Calculated properties

Formula  Method  Shortest adsorbate-surface W-W bond length [angstrom]  Shortest C–W bond length between adsorbate and surface [angstrom]  Intramolecular W–C bond length of the adsorbed species [angstrom]  Intramolecular C–H bond length of the adsorbed species [angstrom]
W(CH)(ads) on W(110)  rev-vdW-DF2  2.48  2.19  2.17  1.11